First-principles data

ordered Ge₀.₅Si₀.₅O₂ (space group Cmmm, #65), at 9 GPa
functional: PET-OMat-S (machine-learned potential)
atomic volume: 9 Å^3/atom